c-BAs, Au interstitial, minimum-energy geometry along the jump path; r²SCAN (remark: not checked against measurements); min eig(Pij), elastic dipole tensor, q = +1, EF − E_VBM = 0 (positive for expansion): 17.1 eV; middle principal elastic dipole moment at charge +1, Fermi level at VBM (sign convention: positive expands the crystal): 20.9 eV; largest principal elastic dipole component, q = +1, Fermi level referenced to and set at the VBM (positive sign for lattice dilation): 34.8 eV
sapphire (Al2O3), Cl dopant on an O site next to a Ge dopant on an Al site, charge-state-specific ground-state geometry; r²SCAN (remark: the supercell may bias an open shell's anisotropy; not checked against measurements); min eig(Pij), elastic dipole tensor, q = -1, EF − E_VBM = 0 (positive for expansion): 26.2 eV; middle principal elastic dipole moment at charge -1, Fermi level at VBM (sign convention: positive expands the crystal): 44.7 eV; largest principal elastic dipole component, q = -1, Fermi level referenced to and set at the VBM (positive sign for lattice dilation): 52.0 eV
diamond cubic Si [Fd-3m, cubic], Pt at a substitutional site next to Te at a substitutional site, charge-state-specific ground-state geometry; r²SCAN (remark: the spin is unsure); lowest eigenvalue of the elastic dipole tensor in charge state 0 (positive for lattice expansion): -3.1 eV; median of the three elastic dipole tensor eigenvalues for the defect with charge 0 (positive when the crystal tends to expand): 11.9 eV; highest principal component of the elastic dipole tensor, P_max (charge state 0, positive for expansion of the host): 12.0 eV
C-type Y2O3, Sc dopant on an Y site, charge-state-specific ground-state geometry; HSEsol (remark: not checked against measurements); lowest eigenvalue of the elastic dipole tensor in charge state 0 (positive for lattice expansion): -8.2 eV; median of the three elastic dipole tensor eigenvalues for the defect with charge 0 (positive when the crystal tends to expand): -8.2 eV; highest principal component of the elastic dipole tensor, P_max (charge state 0, positive for expansion of the host): -6.1 eV